When CdS(10-10) covered by TaNi2Ga is calculated with r2SCAN meta-GGA, the interfacial energy γ is 1.02 J/m2.
We ran r2SCAN meta-GGA on Si(100) covered by CaAu5 and found that its interfacial energy γ is 0.29 J/m2.
We ran r2SCAN meta-GGA on CdSe(000-1) covered by RhGa and found that its interfacial energy γ is 0.90 J/m2.
We ran r2SCAN meta-GGA on AlGaAs2(001) covered by ErSb and found that its interfacial energy γ is 0.55 J/m2.
When HfSi on Si(110), with segregated In is calculated with r2SCAN meta-GGA, the interfacial energy γ is 1.52 J/m2.
We ran r2SCAN meta-GGA on CdS(10-10) covered by Hf3Ge2 and found that its interfacial energy γ is -0.34 J/m2.
We ran r2SCAN meta-GGA on c-BN(001) covered by Co2Si and found that its interfacial energy γ is 4.07 J/m2.
We ran r2SCAN meta-GGA on GaAs(100) covered by NbO and found that its interfacial energy γ is 0.02 J/m2.